Task: estimate the r2SCAN result for bismuth on the sulfur site (Bi_S) in β-CuCNS in P6₃mc, #186 (1 out of 8) (remark: doubtful).
Answer: total spin moment per cell 0.188 μ_B and maximum atom-resolved spin moment 0.021 μ_B

Q: What does EV93 give for a neutral Zn vacancy (site 1 of 7) in HgZn7S7Te in Pm (32-atom cell) (remark: doubtful: the moment doesn't fit the electron count, so bands are partly filled on this k-mesh)?
A: The total spin moment per cell is 1.051 μ_B and the maximum atom-resolved spin moment is 0.157 μ_B.